formula, space group, system, method, remark, result
monoclinic HfO2, P21/c, "Ca on Hf's site next to Ta on Hf's site, charge 0, spin 1/2, about C1 symmetry, nucleus: Ca with 7 O at 2.25 to 2.37 Å, part of the defect, 2.35 Å from the atom with the most spin", HSE06, this charge is never the stable one, CQ(⁴³Ca) -3.41 MHz; quadrupolar asymmetry parameter ηQ 0.76; integrated spin magnetization in the atom's Voronoi volume 0.015 electrons; site-projected net spin of s character (PAW sphere) 0.004 electrons; site-projected net spin of p character (PAW sphere) 0.004 electrons; d-orbital spin population in the atom's PAW sphere 0.006 electrons
sapphire (Al₂O₃), -, "Ca_{Al}-Si_{Al} complex, charge +2, spin 1, about C1 symmetry, nucleus: Ca with 6 O at 2.07 to 2.35 Å, part of the defect, 4.13 Å from the atom with the most spin", PBEsol on HSE06 geometries, -, CQ(⁴³Ca) 3.84 MHz; integrated spin magnetization in the atom's Voronoi volume 0.031 electrons